Task: estimate the HSE06 result for B on Al's site next to a vacancy of N in wurtzite AlN (P63mc) (net spin 0 μB at charge +1 and 1 μB at charge 0).
Answer: ΔQ (+1/0) 1.06 amu^½ Å and largest atomic displacement between the +1 and 0 charge states 0.21 Å

Task: estimate the r2SCAN result for Ti on Si's site next to a vacancy of N in beta-Si3N4 (P63/m) (on the N site with 3 Si neighbours at a mean 1.73 Å, net spin 1 μB at charge 0 and 0 μB at charge -1).
Answer: ΔQ (0/-1) 1.47 amu^½ Å and largest atomic displacement between the 0 and -1 charge states 0.14 Å

Q: What does HSE06 give for Zr on Si's site next to interstitial O in alpha-quartz SiO2 (P3221) (net spin 1 μB at charge +1 and 0 μB at charge 0) (remark: it has rearranged away from the named sites)?
A: The ΔQ (+1/0) is 12.50 amu^½ Å and the largest atomic displacement between the +1 and 0 charge states is 1.14 Å.

Q: What does r2SCAN give for the vacancy–fluorine complex (Vac$_{Si}$–F$_{i}$) in 4H-SiC (h configuration on the Si sublattice, M(q = +1) = 0 μ_B, M(q = 0) = 1 μ_B) (remark: the same atoms are lower as another defect; the spin is unsure)?
A: The ΔQ (+1/0) is 0.69 amu^½ Å and the largest atomic displacement between the +1 and 0 charge states is 0.11 Å.

Task: estimate the HSE06 result for a tungsten dopant on a hafnium site in polar orthorhombic HfO$_2$ (Pca2$_1$) (spin-polarized, total moment 0 μB at charge state +2 and 1 μB at charge state +1).
Answer: ΔQ (+2/+1) 2.03 amu^½ Å and largest atomic displacement between the +2 and +1 charge states 0.13 Å

Task: estimate the HSE06 result for a gold dopant on a magnesium site in B1 MgO (spin-polarized, total moment 1 μB at charge state 0 and 0 μB at charge state -1).
Answer: ΔQ (0/-1) 1.67 amu^½ Å and largest atomic displacement between the 0 and -1 charge states 0.15 Å

Task: estimate the DD-r²SCAN result for an arsenic interstitial in zinc-blende GaAs (spin-polarized, total moment 0 μB at charge state +1 and 1 μB at charge state 0, not the lowest-energy structure but a metastable one at charge state +1).
Answer: ΔQ (+1/0) 3.85 amu^½ Å and largest atomic displacement between the +1 and 0 charge states 0.22 Å

Q: What does DD-r²SCAN give for a carbon dopant on an oxygen site in corundum (Al$_2$O$_3$) (spin-polarized, total moment 1 μB at charge state +5 and 0 μB at charge state +4, not the lowest-energy structure but a metastable one at charge state +4) (remark: it has rearranged away from the named sites; one charge is never the lowest (negative U); the same atoms are lower as another defect; an unsure charge correction)?
A: The ΔQ (+5/+4) is 2.49 amu^½ Å and the largest atomic displacement between the +5 and +4 charge states is 0.29 Å.

Q: What does r2SCAN give for a nitrogen dopant on an oxygen site in hexagonal La$_2$O$_3$ (P$\bar{3}$m1) (spin-polarized, total moment 0 μB at charge state +7 and 1 μB at charge state +6, not the lowest-energy structure but a metastable one at charge state +7) (remark: it has rearranged away from the named sites; one charge is never the lowest (negative U); an unsure charge correction; one charge would lose its carrier to a band)?
A: The ΔQ (+7/+6) is 3.00 amu^½ Å and the largest atomic displacement between the +7 and +6 charge states is 0.20 Å.

Task: estimate the HSE06 result for interstitial oxygen near the interfaces of SiO$_2$ with the two polar faces of Al$_{0.25}$Ga$_{0.75}$N (5.7 Å into the amorphous SiO2 from interface 2, the N face, (000-1), of Al0.25Ga0.75N against SiO2, bonded to 1 O + 1 Si at charge +1, bonded to 1 Ga + 1 Si at charge -2) (remark: one site in one model; includes a wider rearrangement of the stack; the defect moves or rebonds away from this site; not converged with the cell's size; its depth differs with its charge; this method missed its lab check; includes rebonding).
Answer: ΔQ (0/-2) 29.8 amu^½ Å

Task: estimate the HISS result for a zinc dopant on a tin site in cassiterite (SnO$_2$) (spin-polarized, total moment 3 μB at charge state +1 and 2 μB at charge state 0) (remark: the same atoms are lower as another defect).
Answer: ΔQ (+1/0) 3.59 amu^½ Å and largest atomic displacement between the +1 and 0 charge states 0.29 Å

Task: estimate the HSE06 result for an interface-adjacent O interstitial in the Al$_2$SiO$_5$/GaN(0001) heterostructure (0.4 Å into the amorphous Al2SiO5 from interface 2, the N face, (000-1), of GaN against Al2SiO5, bonded to 1 H + 1 N at charge 0, bonded to 2 Al at charge -2) (remark: one site in one model; a metastable level; includes a wider rearrangement of the stack; the defect moves or rebonds away from this site; this method missed its lab check; includes rebonding).
Answer: ΔQ (0/-1) 16.7 amu^½ Å

Task: estimate the r2SCAN result for the iron–vacancy complex (Fe$_{Ga}$–Vac$_{N}$) in wurtzite GaN (P6$_3$mc) (spin-polarized, total moment 5 μB at charge state +1 and 4 μB at charge state 0).
Answer: ΔQ (+1/0) 2.20 amu^½ Å and largest atomic displacement between the +1 and 0 charge states 0.21 Å

Q: What does HSE06 give for a vacant arsenic site near the boundary between the Al$_2$O$_3$ overlayer and gallium-terminated GaAs(001) (1.7 Å from interface 1 toward the GaAs bulk, top cation-terminated (001) GaAs/Al$_2$O$_3$ boundary, bonds to 4 Ga) (remark: one site in one model; the defect moves or rebonds away from this site; includes a wider rearrangement of the stack; not converged with the cell's size; this method missed its lab check; includes rebonding)?
A: The ΔQ (-1/-3) is 26.4 amu^½ Å.

Q: What does HISS give for a nitrogen dopant on an oxygen site in anatase (TiO$_2$) (spin-polarized, total moment 0 μB at charge state +1 and 1 μB at charge state 0, not the lowest-energy structure but a metastable one at charge state +1) (remark: one charge is never the lowest (negative U); a lower electronic state was found)?
A: The ΔQ (+1/0) is 1.82 amu^½ Å and the largest atomic displacement between the +1 and 0 charge states is 0.18 Å.

Q: What does HSE06 give for an interstitial H atom near the interface of an Al$_2$O$_3$ layer on Ge(001) (d = 6.8 Å into Ge, interface 2, lower Ge (001)/Al$_2$O$_3$, q = +1: bonded to 2 Ge, q = -1: bonded to 1 Ge) (remark: one site in one model; a metastable level; not converged with the cell's size; this method missed its lab check; includes rebonding)?
A: The ΔQ (0/-1) is 8.6 amu^½ Å.